Simulation summary

formula  space group  case  functional  remark  calculated energy gap [eV]  measured
Ag$_{2}$HgSiS$_{3}$Te  Cm  +2% biaxial strain in the (010) plane  M08-SO  -  2.86  -
Li$_{2}$SnI$_{4}$  P$\bar{1}$  C2/m order  r²SCAN  -  2.21  -
tin(IV) selenide  R$\bar{3}$m  +3% uniaxial strain along [11-20]  HSE03  -  0.78  unstrained SnSe2 (phase not stated): band gap = 1.0 eV (single crystal, indirect)
Rb$_{4}$K$_{8}$SbAsBi$_{2}$  Imm2  at 1 GPa  HSE  -  0.59  -
RhSbS  Pmn21  +0.75% uniaxial strain along [100]  rSCAN  doubtful: the gap is so narrow that the bands may be crossed or inverted  0.11  -
InGa$_{3}$Al$_{4}$As$_{8}$  C2  at 3 GPa  r2SCANh  -  1.85  -
HfOSe  P4/nmm  -1.5% biaxial strain in the (110) plane  LDA  -  0.70  -
PdSn$_{3}$Bi$_{3}$  I4mm  -  HSE  -  0.00  -
InGa3N2As2  R3m  at 8 GPa  optPBE-vdW  -  0.00  -
SnPtS$_{4}$  Imma  -  HSE12s  -  1.67  -
GaB2N2As  Fmm2  -  TPSS  -  0.91  -
BiSF  P63mc  on the lattice of BiSeF  rev-vdW-DF2  -  1.60  -
Ti$_{4}$B$_{2}$SnPb  P2/m  -  HSE  -  0.00  -
PTeSe$_{3}$  P2$_{1}$/m  at 6 GPa  HSE  -  0.00  -
MgNi$_{2}$Ga  P4/mmm  -  PBEsol+DMFT  -  0.00  -
sodium zinc arsenate  I$\bar{4}$  -  HSEsol  -  4.92  -
TaRh$_{3}$  I4/mmm  -  AM05  -  0.00  -
Ba$_{2}$Cu$_{2}$Cd$_{2}$O$_{5}$  C2/m  -  AM05  -  0.52  -
V$_{6}$GaIr  Pm$\bar{3}$  -  MVS  -  0.00  -
InNbP$_{2}$O$_{8}$  C2/m  -  HSE  -  3.12  -
Ga$_{3}$Se$_{2}$S  P3m1  -  PBE0-1/3  -  3.12  -
CH7N7O4  Pc  at 4.5 GPa  HSE06+D3  -  3.09  -
Mg4ZnS5  R-3m  -  HSE  -  2.87  -
BaPd$_{2}$Te$_{4}$  P2$_{1}$/m  -  r²SCAN  -  0.46  -